{"formula": "Cs5AgO2Te", "sg": "P4/mmm", "case": "neutral Ag vacancy, 36-atom cell", "xc": "PBEsol", "net spin moment of the cell [μB]": 1, "largest spin moment on one atom [μB]": 0.263}
{"formula": "MoCoGa", "sg": "I4mm", "case": "neutral Mo-on-Ga antisite, 27-atom cell", "xc": "optPBE-vdW", "remark": "doubtful", "net spin moment of the cell [μB]": 3.903}